Within DD-PBE0 on HSE06 geometries, Pb on Al's site in α-Al2O3 (space group R-3c) (charge 0, spin 1/2, about C3 symmetry, nucleus: Al with 6 O at 1.82 to 1.99 Å, 2.95 Å from the atom with the most spin, mean of 3 alike) is found to have a quadrupole coupling eQVzz/h of ²⁷Al of -3.07 MHz and a net spin on the atom (in its Voronoi cell) of -0.002 electrons.